Task: estimate the LAK on r2SCAN geometries result for α-phase Ga₂O₃ (space group R-3c) with 3.12% of the Ga atoms replaced by Ce (1.3×10²¹ cm⁻³) (neutral dopants on a regular lattice, r2SCAN cell of the dopant-free crystal, SOC off) (remark: the same calculation in HSE06 missed its lab check; dopant states pin the Fermi level, so the carrier count is an estimate).
Answer: electron optical mass (pristine host, rigid-band model, same carrier concentration) 0.291 m₀ and unscreened plasma energy of the undoped host in the rigid-band approximation at the same electron concentration 0.656 eV

Task: estimate the DFT-r2SCAN result for InAlP2 (P-4m2) with Si on 12.5% of the Al sites (1.4×10²¹ cm⁻³) (ordered alloy, periodic array of neutral dopants, at the undoped r2SCAN lattice, no spin-orbit coupling) (remark: the same calculation in HSE06 missed its lab check; the sampled k-points may miss some valleys).
Answer: m*_e,opt of the undoped host at matched carrier density with jellium compensation 0.445 m₀ and unscreened Drude plasma energy with the dopants replaced by jellium at the same free-electron density 2.05 eV